Simulation summary

At the r2SCAN+rVV10 level, a shorted metal/ferroelectric/metal capacitor with a tetragonal PbTiO3 (001) film (space group P4mm) between a SrO-ended SrRuO3(001) bottom contact and a Pd(001) top contact (17 cation planes thick, ending in TiO2, cubic perovskite SrRuO3 and fcc Pd strained to fit the film, abrupt single-domain model, polarized toward the top interface, planes counted from the interface that the polarization points away from) (remark: not checked against measurements) shows a density of states at the Fermi level in cation plane 13 of 0.0010 per eV per cation, a density of states at the Fermi level in cation plane 14 of 0.00051 per eV per cation, a density of states at the Fermi level in cation plane 15 of 0.024 per eV per cation, a density of states at the Fermi level in cation plane 16 of 0.020 per eV per cation and a density of states at the Fermi level in cation plane 17 of 0.10 per eV per cation.